Computed values

amorphous SiO2 with 4.1 OH per nm², reaction O-H* + WCl5 → O-WCl4* + HCl at a full inhibitor layer of bis(dimethylamino)dimethylsilane (bound by SiMe2(NMe2)2 + H* → SiC4H12N* + C2H7N; 2.1 per nm²), less one molecule per cell,, 1.45 nm² cell by optB88-vdW//r²SCAN+rVV10 (remark: not checked against measurements; one patch of a glass that a learned potential made; the reference layer relaxed to a lower form; the slab has a lower form) -> transition-state level, with the zero of energy at the separated reactants -0.08 eV, energy barrier with respect to the adsorbed state 0.89 eV, TS energy on the inhibited surface relative to that on the uninhibited surface, each at its best site 0.46 eV, reaction energy with the products still adsorbed, referenced to the separated reactants -0.58 eV, overall reaction energy, separated reactants to separated products -0.39 eV
clean Cu(111) surface, Cl atom (bonded to Mo) of intact adsorbed MoCl5, adsorption density 1.14 nm⁻² by r²SCAN ΔSCF on r²SCAN+rVV10 geometries (remark: not checked against measurements) -> Cl 2p3/2 BE shift, initial-state part (adsorbate-free surface WF added, reference: Cl bonded to H in gas-phase HCl) -1.40 eV
free-standing 2H-MoTe₂ monolayer with Br at the Te site by dielectric-dependent range-separated hybrid r²SCAN (remark: such values missed their lab check) -> donor level (+1/0) above Ev 1.11 eV, donor level (+1/0) below Ec 0.79 eV, (+1/0) charge transition level relative to the vacuum level -4.29 eV, acceptor level (0/-1) above Ev 1.66 eV, acceptor level (0/-1) below Ec 0.24 eV, (0/-1) charge transition level relative to the vacuum level -3.74 eV
dissociative electron capture by gaseous RuHF to give RuH⁻ and atomic fluorine by PBE0-D3(BJ)//ωB97X-D3(BJ) (remark: not checked against measurements; a ground state's spin is unsure) -> thermodynamic threshold (T = 0 K) 3.70 eV
free-standing wz-AlN(11-20) (bulk space group P6_3mc, thickness of 10 cation layers), double-sided HF adsorption, 1 per side per 27 Å² cell by r²SCAN+rVV10 (remark: not checked against measurements) -> mean Bader charge of the cations in cation layer 1, counted inward from the surface and averaged over the two faces 2.40 e, mean Bader charge of the cations in cation layer 2, counted inward from the surface and averaged over the two faces 2.42 e, mean Bader charge of the cations in cation layer 3, counted inward from the surface and averaged over the two faces 2.41 e, mean Bader charge of the cations in cation layer 4, counted inward from the surface and averaged over the two faces 2.42 e, mean Bader charge of the cations in cation layer 5, counted inward from the surface and averaged over the two faces 2.42 e
amorphous 5:1:6 indium-gallium-zinc oxide, O atom (bonded to 2 In and 2 Zn at 2.01 to 2.17 Å), pristine, quenched model 1 by LAK on r²SCAN geometries (remark: such values missed their lab check; a learned potential made the glass) -> ¹⁷O quadrupole coupling constant (C_Q) 2.69 MHz
N in place of O at the 180° domain wall on (100) in polar orthorhombic (Pca21) ZrO2, with the tetragonal pattern kept and the polar layers in register, charge -1, defect at (0.25, 0.75, 0.25) of the non-polar parent's cell, 3-fold O site, one defect per 51 Å² of wall by r²SCAN+rVV10 (remark: not checked against measurements; the fixed cell favours places midway through a step; uncorrected for its images' field, which can attract the wall) -> binding energy of the defect to the domain wall, positive for attraction 0.104 eV
tetragonal (P42/nmc) ZrO2 with Ti on 18.8% of the cation sites, stress-free, one quasi-random Zr26Ti6O64 cell by PBEsol (remark: the same calculation in r2SCAN+rVV10 missed its lab check; the tetragonal cell is distorted, and is tetragonal only on average) -> mean static dielectric constant at fixed strain 43.0, smallest principal static relative permittivity, strain-clamped 21.0, intermediate principal clamped static permittivity ε^S 51.1, largest principal low-frequency dielectric constant, clamped (fixed strain) 56.8
clean W(110) surface, reaction HfCp(NMe2)3 → C11H22HfN3* + H* (by C-H scission; HfCp(NMe2)3 = (cyclopentadienyl)tris(dimethylamido)hafnium) at a full inhibitor layer of butanethiol (bound by BuSH → C4H9* + S* + ½ H2; 2.7 per nm²), less one molecule per cell,, 1.48 nm² of surface per supercell by optB88-vdW//r²SCAN+rVV10 (remark: not checked against measurements; an unconfirmed saddle) -> transition-state level, with the zero of energy at the separated reactants -0.94 eV, energy barrier with respect to the adsorbed state 0.34 eV, TS energy on the inhibited surface relative to that on the uninhibited surface, each at its best site 1.58 eV
the gas-phase dissociation RuFCl3⁺ → RuCl3⁺ + F by ωB97M-V//ωB97X-D3(BJ) (remark: not checked against measurements) -> dissociation energy at 0 K 2.84 eV
SiF* + H* -> HF* + Si* step on the Ru(0001) slab by rev-vdW-DF2 -> d(F–Si) at the transition state for the bond being cleaved 1.99 Å, forming F-H bond distance at the TS 1.12 Å, absolute value of the transition-state imaginary frequency, frozen slab 816 cm⁻¹, q_ads(TS), net Bader charge 0.52 e, ZPE correction to the forward barrier -0.07 eV
InGaZnO₄ with an amorphous structure, O atom (of a hydroxyl; neighbours In at 2.13 Å (which has 5 O), In at 2.19 Å (6 O); H at 0.979 Å; 0.98 Å from the defect) at interstitial H (charge +1; as a hydroxyl; nearest metals Zn at 2.3 Å, In at 2.5 Å, In at 2.6 Å, Ga at 2.8 Å and Zn at 3.0 Å), broadening = 1 eV, energy calibrated to expt. ZnO peak by r²SCAN with half a core hole (remark: not checked against measurements; a learned potential made the glass) -> O K-edge absorption intensity at the top of peak 1 of 2 (as a cross section) 1.08 Mb, σ_abs at O K-edge peak 2 of 2 1.05 Mb